First-principles data

Q: What does ωB97M-V/SMD//B3LYP-D4 with 12 explicit outer waters plus a DLPNO-CCSD(T) correction found without them give for the formation of [Ti(NH₃)(OH)₄(H₂O)] and H₂O from [Ti(OH)₄(H₂O)₂] and NH₃ in aqueous solution (remark: not checked against measurements, and ωB97M-V/SMD's mean absolute error on binding constants is 2.5 log units; a structure keeps a stray imaginary mode)?
A: The logarithm of the equilibrium constant (log_10 K) at 25 °C is 5.1.

Q: What does ωB97M-V/SMD//B3LYP-D4 with no outer waters give for the reaction [As(C₃H₂O₄)(OH)₄]⁻(aq) + C₃H₄O₄(aq) ⇌ [As(C₃H₃O₄)₂(OH)₄]⁻(aq) (ligand, in any protonation state: malonate) (remark: not checked against measurements, and ωB97M-V/SMD's mean absolute error on binding constants is 9.3 log units)?
A: The logarithm of the equilibrium constant (log_10 K) at 25 °C is -3.1 and the ΔG°_rxn(25 °C) is 17.8 kJ/mol.

Q: What does ωB97M-V/C-PCM//B3LYP-D4 with no outer waters and a literature proton hydration energy give for Sn(SO₄)(OH)₂(H₂O)₃(aq) + H⁺ + HSO₄⁻ = Sn(HSO₄)(SO₄)(OH)(H₂O)₃(aq) + H₂O (ligand, in any protonation state: sulfate) (remark: not checked against measurements, and ωB97M-V/SMD's mean absolute error on binding constants is 9.3 log units)?
A: The logarithm of the equilibrium constant (log_10 K) at 25 °C is -4.6.

Task: estimate the ωB97M-V/SMD//B3LYP-D4 with 12 explicit outer waters result for the aqueous conversion of [TaO(OH)₃(H₂O)₂] and C₇H₆O₃ into [Ta(C₇H₄O₃)(OH)₃(H₂O)] with elimination of 2 H₂O (ligand, in any protonation state: salicylate) (remark: not checked against measurements, and ωB97M-V/SMD's mean absolute error on binding constants is 2.5 log units).
Answer: logarithm of the equilibrium constant (log_10 K) at 25 °C 7.1 and ΔG°_rxn(25 °C) -40.4 kJ/mol

Task: estimate the ωB97M-V/SMD//B3LYP-D4 with 12 explicit outer waters plus a DLPNO-CCSD(T) correction found without them result for the aqueous equilibrium [Ge(OH)6]²⁻ + C2H5NO2 ⇌ [Ge(C2H3NO2)(OH)4]²⁻ + 2 H2O (ligand, in any protonation state: acetohydroxamate) (remark: not checked against measurements, and ωB97M-V/SMD's mean absolute error on binding constants is 2.5 log units).
Answer: logarithm of the equilibrium constant (log_10 K) at 25 °C 10.3

Task: estimate the LC-ωPBE-D3(BJ)/SMD//B3LYP-D4 with no outer waters result for the aqueous conversion of [Ru(OH)₄(H₂O)₂] and C₂H₈O₇P₂ into [Ru(C₂H₅O₇P₂)(OH)(H₂O)₂] with elimination of 3 H₂O (ligand, in any protonation state: 1-hydroxyethane-1,1-diphosphonate) (remark: not checked against measurements, and ωB97M-V/SMD's mean absolute error on binding constants is 9.3 log units).
Answer: logarithm of the equilibrium constant (log_10 K) at 25 °C 19.2

Task: estimate the LC-ωPBE-D3(BJ)/SMD//B3LYP-D4 with no outer waters result for the formation of [Zr(C₇H₅O₂)(OH)₃(H₂O)₂] and H₂O from [Zr(OH)₄(H₂O)₂] and C₇H₆O₂ in aqueous solution (ligand, in any protonation state: benzoate) (remark: not checked against measurements, and ωB97M-V/SMD's mean absolute error on binding constants is 9.3 log units).
Answer: logarithm of the equilibrium constant (log_10 K) at 25 °C 6.4

Task: estimate the ωB97M-V/SMD//B3LYP-D4 with 12 explicit outer waters plus a DLPNO-CCSD(T) correction found without them result for the aqueous equilibrium [TiO(OH)4]²⁻ + C6H6O ⇌ [TiO(C6H5O)(OH)3]²⁻ + H2O (ligand, in any protonation state: phenolate) (remark: not checked against measurements, and ωB97M-V/SMD's mean absolute error on binding constants is 2.5 log units).
Answer: logarithm of the equilibrium constant (log_10 K) at 25 °C 2.1

Q: What does ωB97M-V/SMD//B3LYP-D4 with no outer waters give for the reaction of [Zr(H₃SiO₄)(OH)(H₂O)₆]²⁺ with H₄SiO₄ in water to give [Zr(H₃SiO₄)₂(H₂O)₆]²⁺ and H₂O (ligand, in any protonation state: silicate) (remark: not checked against measurements, and ωB97M-V/SMD's mean absolute error on binding constants is 9.3 log units)?
A: The logarithm of the equilibrium constant (log_10 K) at 25 °C is 3.2 and the ΔG°_rxn(25 °C) is -18.2 kJ/mol.

Task: estimate the ωB97M-V/SMD//B3LYP-D4 with no outer waters result for the reaction [WO₃(OH)]⁻(aq) + C₆H₅NO₂(aq) ⇌ [WO₂(C₆H₄NO₂)(OH)₂]⁻(aq) (ligand, in any protonation state: picolinate) (remark: not checked against measurements, and ωB97M-V/SMD's mean absolute error on binding constants is 9.3 log units).
Answer: logarithm of the equilibrium constant (log_10 K) at 25 °C 4.6 and ΔG°_rxn(25 °C) -26.1 kJ/mol

Task: estimate the DLPNO-CCSD(T)/CBS//B3LYP-D4 plus ωB97M-V/SMD solvation with no outer waters result for the aqueous ligand exchange reaction [Hf(OH)₆]²⁻ + C₆H₆O → [Hf(C₆H₅O)(OH)₅]²⁻ + H₂O (ligand, in any protonation state: phenolate) (remark: not checked against measurements, and ωB97M-V/SMD's mean absolute error on binding constants is 9.3 log units).
Answer: logarithm of the equilibrium constant (log_10 K) at 25 °C 2.9

Task: estimate the LC-ωPBE-D3(BJ)/SMD//B3LYP-D4 with no outer waters result for the aqueous ligand substitution [Te(HPO₄)(OH)₅]⁻ + H₃PO₄ → [TeO(H₂PO₄)₂(OH)₃]⁻ + H₂O (ligand, in any protonation state: phosphate) (remark: not checked against measurements, and ωB97M-V/SMD's mean absolute error on binding constants is 9.3 log units).
Answer: logarithm of the equilibrium constant (log_10 K) at 25 °C 2.4

Q: What does LC-ωPBE-D3(BJ)/SMD//B3LYP-D4 with no outer waters give for the aqueous ligand substitution [Ge(OH)₅]⁻ + C₆H₆O → [Ge(C₆H₅O)(OH)₄]⁻ + H₂O (ligand, in any protonation state: phenolate) (remark: not checked against measurements, and ωB97M-V/SMD's mean absolute error on binding constants is 9.3 log units)?
A: The logarithm of the equilibrium constant (log_10 K) at 25 °C is 0.1.

Task: estimate the LC-ωPBE-D3(BJ)/SMD//B3LYP-D4 with no outer waters result for the aqueous conversion of [Ru(OH)₄(H₂O)₂] and C₆H₈O₇ into [Ru(C₆H₅O₇)(OH)(H₂O)₂] with elimination of 3 H₂O (ligand, in any protonation state: citrate) (remark: not checked against measurements, and ωB97M-V/SMD's mean absolute error on binding constants is 9.3 log units).
Answer: logarithm of the equilibrium constant (log_10 K) at 25 °C 16.9

Task: estimate the ωB97M-V/SMD//B3LYP-D4 with 12 explicit outer waters result for the formation of [MoO(HPO₄)(H₂O)₄] and H₂O from [Mo(OH)₄(H₂O)₂] and H₃PO₄ in aqueous solution (ligand, in any protonation state: phosphate) (remark: not checked against measurements, and ωB97M-V/SMD's mean absolute error on binding constants is 2.5 log units).
Answer: logarithm of the equilibrium constant (log_10 K) at 25 °C 5.2 and ΔG°_rxn(25 °C) -29.8 kJ/mol

Task: estimate the LC-ωPBE-D3(BJ)/SMD//B3LYP-D4 with no outer waters result for the formation of [ReO₃(C₆H₅O₂)(H₂O)] and H₂O from [ReO₃(OH)(H₂O)] and C₆H₆O₂ in aqueous solution (ligand, in any protonation state: catecholate) (remark: not checked against measurements, and ωB97M-V/SMD's mean absolute error on binding constants is 9.3 log units).
Answer: logarithm of the equilibrium constant (log_10 K) at 25 °C -1.8

Q: What does ωB97M-V/C-PCM//B3LYP-D4 with no outer waters give for the formation of [Te(H₂PO₄)(OH)₃] and H₂O from [TeO(OH)₂(H₂O)] and H₃PO₄ in aqueous solution (ligand, in any protonation state: phosphate) (remark: not checked against measurements, and ωB97M-V/SMD's mean absolute error on binding constants is 9.3 log units)?
A: The logarithm of the equilibrium constant (log_10 K) at 25 °C is 2.5.

Task: estimate the r2SCAN-D4/SMD//B3LYP-D4 with 12 explicit outer waters result for the aqueous ligand exchange reaction [Hf(C₂H₃O₂)(OH)₅]²⁻ + C₂H₄O₂ → [Hf(C₂H₃O₂)₂(OH)₄]²⁻ + H₂O (ligand, in any protonation state: acetate) (remark: not checked against measurements, and ωB97M-V/SMD's mean absolute error on binding constants is 2.5 log units).
Answer: logarithm of the equilibrium constant (log_10 K) at 25 °C 3.8

Task: estimate the ωB97M-V/SMD//B3LYP-D4 with 12 explicit outer waters result for the aqueous equilibrium [WO(OH)3(H2O)2] + C2H5NO2 ⇌ [WO(C2H4NO2)(OH)2(H2O)] + 2 H2O (ligand, in any protonation state: glycinate) (remark: not checked against measurements, and ωB97M-V/SMD's mean absolute error on binding constants is 2.5 log units).
Answer: logarithm of the equilibrium constant (log_10 K) at 25 °C 1.7 and ΔG°_rxn(25 °C) -9.6 kJ/mol

Task: estimate the ωB97M-V/SMD//B3LYP-D4 with no outer waters result for the solution-phase reaction [TaO(OH)₄(H₂O)]⁻ + C₂H₆O₂ ⇌ [Ta(C₂H₄O₂)(OH)₄]⁻ + 2 H₂O in water (ligand, in any protonation state: ethylene glycol) (remark: not checked against measurements, and ωB97M-V/SMD's mean absolute error on binding constants is 9.3 log units).
Answer: logarithm of the equilibrium constant (log_10 K) at 25 °C 4.6 and ΔG°_rxn(25 °C) -26.0 kJ/mol

Task: estimate the r2SCAN-D4/SMD//B3LYP-D4 with no outer waters result for the solution-phase reaction [Ge(OH)₅]⁻ + C₂H₅NO₂ ⇌ [Ge(C₂H₃NO₂)(OH)₃]⁻ + 2 H₂O in water (ligand, in any protonation state: acetohydroxamate) (remark: not checked against measurements, and ωB97M-V/SMD's mean absolute error on binding constants is 9.3 log units).
Answer: logarithm of the equilibrium constant (log_10 K) at 25 °C 5.8

Q: What does ωB97M-V/SMD//B3LYP-D4 with no outer waters give for the aqueous ligand exchange reaction [Ge(C₂H₃O₂)(OH)₅]²⁻ + C₂H₄O₂ → [Ge(C₂H₃O₂)₂(OH)₄]²⁻ + H₂O (ligand, in any protonation state: acetate) (remark: not checked against measurements, and ωB97M-V/SMD's mean absolute error on binding constants is 9.3 log units)?
A: The logarithm of the equilibrium constant (log_10 K) at 25 °C is 3.8 and the ΔG°_rxn(25 °C) is -21.4 kJ/mol.

Task: estimate the ωB97M-V/SMD//B3LYP-D4 with 12 explicit outer waters result for the aqueous ligand substitution [MoO₂(C₂O₄)(OH)(H₂O)]⁻ + C₂H₂O₄ → [MoO₂(C₂H₂O₄)(C₂O₄)(OH)]⁻ + H₂O (ligand, in any protonation state: oxalate) (remark: not checked against measurements, and ωB97M-V/SMD's mean absolute error on binding constants is 2.5 log units).
Answer: logarithm of the equilibrium constant (log_10 K) at 25 °C -1.7 and ΔG°_rxn(25 °C) 9.7 kJ/mol

Q: What does r2SCAN-D4/SMD//B3LYP-D4 with 12 explicit outer waters give for the aqueous equilibrium [VO(C2H5NO2)(OH)2(H2O)2]⁺ + C2H5NO2 ⇌ [VO2(C2H5NO2)2(H2O)]⁺ + 2 H2O (ligand, in any protonation state: glycinate) (remark: not checked against measurements, and ωB97M-V/SMD's mean absolute error on binding constants is 2.5 log units)?
A: The logarithm of the equilibrium constant (log_10 K) at 25 °C is 1.6.

Task: estimate the LC-ωPBE-D3(BJ)/SMD//B3LYP-D4 with no outer waters result for the aqueous equilibrium [TeO(OH)2(H2O)] + C3H4O4 ⇌ [Te(C3H3O4)(OH)3] + H2O (ligand, in any protonation state: malonate) (remark: not checked against measurements, and ωB97M-V/SMD's mean absolute error on binding constants is 9.3 log units).
Answer: logarithm of the equilibrium constant (log_10 K) at 25 °C 5.4

Q: What does PBE0-D3(BJ)/SMD//B3LYP-D4 with no outer waters give for the formation of [Pt(C₃H₄N₂)(OH)₄(H₂O)] and H₂O from [Pt(OH)₄(H₂O)₂] and C₃H₄N₂ in aqueous solution (ligand, in any protonation state: imidazole) (remark: not checked against measurements, and ωB97M-V/SMD's mean absolute error on binding constants is 9.3 log units)?
A: The logarithm of the equilibrium constant (log_10 K) at 25 °C is 12.1.